First-principles data

We ran HSE on W on Al's site in GaAlSb2 (space group P-4m2) (an ordered alloy) (remark: a charge may not be stable) and found that its lowest stable net charge is -1 e.

We ran r2SCAN with HSE06 band edges on Bi at the Se position (BiSe) in zinc-blende ZnSe (space group F-43m, no. 216) (remark: this method missed its lab check) and found that its lowest stable net charge is -1 e.

We ran DD-RSH-CAM on W at the La position (WLa) in cubic La2O3 (space group Ia-3, no. 206) (at the 24d position, 6 × O at ⟨d⟩ = 2.45 Å) (remark: a charge may not be stable; a further charge may be stable) and found that its lowest stable net charge is -2 e.

When Cu at the In position (CuIn) in Al3InP4 (space group P-43m, no. 215) (alloy with ordered site occupancies) is calculated with HSE (remark: this method missed its lab check), the lowest stable net charge is -2 e.

When Ta at the C position (TaC) in Si2CN4 (space group Aea2, no. 41) is calculated with DD-RSH-CAM (remark: the carriers may be the host's own; a charge may not be stable; a further charge may be stable; this method missed its lab check), the lowest stable net charge is -5 e.

When Au in an interstitial position (Au_i) in cubic Sc2O3 is calculated with HSE (remark: a lower state may be missing; this method missed its lab check), the lowest stable net charge is -1 e.

When C in an interstitial position (C_i) in trigonal Te is calculated with HSE (remark: a lower state may be missing; this method missed its lab check), the lowest stable net charge is -1 e.

When Pd at the Bi position (PdBi) in rhombohedral Bi2Te3 (space group R-3m, no. 166) is calculated with r2SCAN+rVV10 with HSE06 band edges (remark: a charge may not be stable; a further charge may be stable; this method missed its lab check), the lowest stable net charge is -3 e.